DFT results

crystal, system, functional, remark, transition level above valence band of Si0.5Ge0.5 (0/-1) [eV], transition level below conduction band of Si0.5Ge0.5 (0/-1) [eV], transition level above valence band of amorphous SiO2 (0/-1) [eV], transition level below conduction band of amorphous SiO2 (0/-1) [eV]
Ge vacancy near the SiO2/Si0.5Ge0.5(001) interface (Si0.5Ge0.5 strained to Si), "at a depth of 4.9 Å in the Si0.5Ge0.5 from interface 1, with 2 Ge + 2 Si as nearest neighbors", hybrid DFT (HSE06), one site in one model; this method missed its lab check, 0.07, 0.67, 4.05, 3.43